Calculated properties

With HISS, we obtain for a near-interface O vacancy with 2 N substituted for 2 O beside it, for amorphous HfO2 on amorphous In2O3 (2.4 Å from interface 1 on the amorphous In2O3 side) (remark: one site in one model; a lower structure may be missing; the defect moves or rebonds away from this site; an unsure charge correction; not checked against measurements) a passivation reaction energy (negative if exothermic) exchanging atoms with N2 molecules and O2 molecules, Fermi level at mid-gap of amorphous In2O3 of 3.89 eV.

With HSE06, we obtain for an O vacancy with 2 N in place of 2 O beside it near the interface of monoclinic HfO2(001) on amorphous SiO2 (0.2 Å inside the m-HfO2 layer, measured from interface 1) (remark: one site in one model; the defect moves or rebonds away from this site; includes a wider rearrangement of the stack; not checked against measurements) a passivation reaction energy (negative if exothermic) exchanging atoms with N2 molecules and O2 molecules (Fermi level at mid-gap of monoclinic HfO2) of 9.07 eV.